Q: What does r2SCAN give for the (100) facet of tetragonal caesium uranate (I4/mmm, tetragonal) (thickness t = 8.7 Å)?
A: The calculated E_g^dir is 1.646 eV.

Q: What does PBEsol give for a neutral Cu-on-Mn antisite in GdMn4Cu3O12 (Im-3) (40-atom cell)?
A: The density of states N(E) averaged over approximately E_F ± 0.4 eV is 0.255 states/eV per atom, the spin polarisation near the Fermi level is -13.15 %, the net spin magnetisation per cell is 30 μB and the maximum local spin moment is 6.902 μB.

Q: What does PBEsol give for Fe3Co2Pt7Ni2 (P4/mmm)?
A: The B_0 is 245 GPa.

Task: estimate the PBEsol result for the (010) facet of monoclinic KNaTl2O2 (potassium sodium thallium oxide) (Cm, monoclinic) (thickness t = 5.3 Å).
Answer: IP 3.39 eV

Task: estimate the HSE06 result for orthorhombic ordered InP0.8Sb0.2 (Imm2, orthorhombic).
Answer: calculated E_g^dir 0.675 eV

Task: estimate the HSE06 result for a neutral Nb vacancy (next to 4 Nb and 4 W) in Nb3WMo2 (Cmmm) (24-atom cell, from the pure elements) (remark: doubtful: it includes the strain energy of another functional's geometry).
Answer: defect formation energy 4.20 eV

Q: What does PBEsol give for the (100) facet of monoclinic intermetallic TiV6Mn2 (C2/m, monoclinic) (thickness t = 13.2 Å)?
A: The surface energy is 3.38 J m⁻².

Q: What does PBEsol+D3 give for the (100) facet of orthorhombic CsO2Cl (Cmcm, orthorhombic) (thickness t = 16.2 Å)?
A: The calculated energy band gap is 2.34 eV.

Task: estimate the r2SCAN result for Pt substituting for Mo in wolframite-type NiMoO4 (P2/c) (1 in 4).
Answer: net spin magnetisation per cell 6 μB and maximum local spin moment 1.398 μB

Task: estimate the HISS result for the (010) facet of monoclinic YO2 (yttrium oxide) (C2/m, monoclinic) (thickness t = 5.6 Å).
Answer: calculated E_g^dir 4.229 eV

Task: estimate the MACE-MPA-0 (machine-learned potential) result for orthorhombic V5Ge (vanadium germanide) (Cmmm, orthorhombic).
Answer: formation energy per atom -0.18 eV atom⁻¹

Q: What does SOGGA give for a neutral zinc-site vacancy in orthorhombic intermetallic YZrZn (Cmcm, orthorhombic) (supercell size: 36 atoms)?
A: The density of states N(E) averaged over approximately E_F ± 0.4 eV is 0.920 states/eV per atom.

Q: What does r²SCAN+SOC give for the (11-20) facet of hexagonal intermetallic CaYRh4Sn2 (P-6m2, hexagonal) (thickness t = 8.9 Å) (remark: doubtful: it includes the strain energy of another functional's geometry)?
A: The surface energy is 1.32 J m⁻².

Q: What does HSE06 give for a tin-for-aluminum substitution (14-fold site) in trigonal intermetallic Ti2Co4Al3 (P-3m1, trigonal) (1/12 substitution)?
A: The density of states N(E) averaged over approximately E_F ± 0.4 eV is 0.220 states/eV per atom, the spin polarisation near the Fermi level is 68.44 %, the net spin magnetisation per cell is 21 μB and the maximum local spin moment is 1.744 μB.

Task: estimate the r²SCAN+rVV10 result for tetragonal WMo2O6 (tungsten molybdenum oxide) (P42/mnm, tetragonal).
Answer: formation energy per atom -2.09 eV atom⁻¹

Q: What does PBEsol+DMFT give for the (10-10) surface of ReB2-type RuB2 (P63/mmc) (7.5 Å film)?
A: The largest long-lived d-shell local moment in the paramagnetic state is 0.189 μB, the maximum equal-time d-shell moment is 1.528 μB and the quasiparticle mass renormalization is 1.172.